1. Cs2CoS2F (P-3m1), Tl substituting for Cs, 1 in 8: GW (G₀W₀@r2SCAN) computed widest gap near the Fermi level 1.590 eV, computed gap between filled and empty levels 1.590 eV
2. La2Ti2O7, (110) film, about 12 Å thick (on the ordered crystal's own axes), with S for the outermost O: PBEsol ionization potential 6.4 eV